Simulation summary

Within r²SCAN, SrGa2Sn2 (I4/mmm) is found to have a formation energy per atom of -0.3 eV per atom. Within r²SCAN, Pt2FeGa (P4/mmm, tetragonal) is found to have an unscreened Drude ħω_p of 4.62 eV, a smallest principal Drude plasma energy ħω_p of 3.70 eV, a lowest plasmon frequency of 18.24 eV, a percentage of solar radiation absorbed by an opaque slab of 41 %, a VLT (10 nm film) of 18 % and a width of the hyperbolic region of 0.00 eV. SrNiIn3 (I4mm, tetragonal) was studied in r²SCAN, where its volume per atom equals 24 A^3/atom. Within r²SCAN, LaTiB4 (P6/mmm, hexagonal) is found to have an unscreened Drude ħω_p of 5.06 eV, a smallest principal Drude plasma energy ħω_p of 3.43 eV, a lowest plasmon frequency of 21.88 eV, a percentage of solar radiation absorbed by an opaque slab of 44 %, a VLT (10 nm film) of 23 % and a width of the hyperbolic region of 0.00 eV. C10H8N8 (P-1) was studied in r²SCAN+rVV10 shifted to the HSE06 gap, where its photon energy at which the direct absorption coefficient reaches 1 μm⁻¹ equals 3.70 eV, its computed blueshift of the absorption onset from the bandgap equals 0.05 eV, its photon energy at which the direct absorption coefficient reaches 10 μm⁻¹ equals 3.77 eV, its optical absorption coefficient for vertical transitions at a wavelength of 589 nm equals 0.00 per μm and its ideal solar cell efficiency η (thickness L = 0.5 μm, direct absorption) equals 0.6 %. NbNi4Al5 (P4/mmm, tetragonal) was studied in r²SCAN, where its bulk modulus K equals 171 GPa. Within r²SCAN+U, YCu3Rh4O12 (Im-3, cubic) is found to have a formation energy per atom of -1.3 eV per atom. Sc3Co4P4 (Immm, orthorhombic) was studied in r²SCAN, where its C11 equals 300 GPa, its C12 equals 109 GPa, its C13 equals 85.9 GPa, its C22 equals 297 GPa, its C23 equals 63.5 GPa and its C33 equals 354 GPa. Within r²SCAN, Sr2MgF6 (P2_1/c, monoclinic) is found to have a C44 of 33.1 GPa, a C55 of 24.5 GPa, a C66 of 34.3 GPa, a C15 of 0.3 GPa, a C25 of -3.1 GPa and a C35 of 7.1 GPa. Within r²SCAN, TiVS3 (P2_1/m, monoclinic) is found to have a magnitude of the V quadrupole coupling constant of 3.28 MHz and a highest NQR transition frequency for V of 0.656 MHz. NaRaBS3 (C2/m, monoclinic) was studied in r²SCAN, where its formation energy per atom equals -1.5 eV per atom. Ni3SiS4 (C2, monoclinic) was studied in HSE06, where its computed Eg (direct) equals 1.21 eV.